{"compound": "wurtzite AlN", "space_group": "P63mc", "system": "Pt on Al's site, charge -2, spin 1/2, about C1 symmetry, nucleus: Al with 4 N at 1.88 to 1.89 Å, 5.08 Å from the atom with the most spin", "method": "PBEsol on HSE06 geometries", "remark": "the isotropic part lacks core polarization", "isotropic ²⁷Al hyperfine coupling a [MHz]": 9.37, "axial ²⁷Al hyperfine coupling b (A∥ = a + 2b) [MHz]": 0.89}
{"compound": "alpha-aluminium oxide", "space_group": "R3̄c", "system": "Ir substitutional on Al, charge -2, spin 1, about C3 symmetry, nucleus: Al with 6 O at 1.78 to 2.00 Å, 3.63 Å from the atom with the most spin, mean of 3 alike", "method": "r2SCAN on HSE06 geometries", "remark": "this charge is never the stable one; the isotropic part lacks core polarization", "isotropic ²⁷Al hyperfine coupling a [MHz]": 2.05, "axial ²⁷Al hyperfine coupling b (A∥ = a + 2b) [MHz]": 0.41}